DFT results

- ZrNiAs (P63/mmc): DFT-r2SCAN cell volume per atom 16 Å^3/atom